DFT results

## CaYCdAg intermetallic (F$\bar{4}$3m, cubic)
DFT (PBEsol) results
elastic Debye temperature θ$_D$: 234.0 K

## Ac$_2$Lu$_2$Te$_5$S (Cm, monoclinic), -2.4% biaxial strain in the (010) plane
BEEF-vdW results
calculated E$_g$ (direct): 0.825 eV

## SiGe$_4$C (P3m1, trigonal)
HSE06 hybrid DFT results
electronic density of states near the Fermi level (within about 0.2 eV): 0.059 states/eV per atom

## NbMo$_2$ intermetallic (P4/nmm, tetragonal)
r2SCAN meta-GGA results
resistivity ρ at 300 K: 5.9 μΩ-cm